- gold tin antimonide Au₂SnSb (P4/mmm, tetragonal): PBEsol+D3(BJ) E_form -0.12 eV/atom
- Ga₂ScB₃N₆ (P6̄2m, hexagonal), at the lattice parameters of Ga₂AlB₃N₆: HSE06+D3 theoretical smallest valence-to-conduction band gap at the same k-point 2.341 eV
- δ-Al₃Ni₂: PBEsol+DMFT largest screened d-shell local moment in the paramagnetic phase 0.020 μ_B, largest instantaneous d-shell moment m_inst 0.937 μ_B, ratio of the quasiparticle effective mass to the band mass 1.101
- spinel MgNi₂O₄: OFR2 theoretical energy band gap 0.00 eV
- COS (R3m), at 1.5 GPa: r2SCAN+rVV10 harmonic mean of the directional hole effective masses 2.881 mₑ
- ruthenium iridium oxide RuIr₃O₈ (Immm, orthorhombic): r²SCAN lattice constant a 6.324 Å, cell parameter along the b axis 6.364 Å, unit cell dimension c 6.367 Å, mass density 10.44 g/cm3, average nearest-neighbor distance 1.961 Å
- intermetallic Ag₂AuAl (P4/mmm, tetragonal): HSE theoretical energy band gap 0.00 eV
- LaPtPd2Ga2 (Cmmm): WC mean density of states in a window of roughly ±0.2 eV centred on EF 0.481 states/eV per atom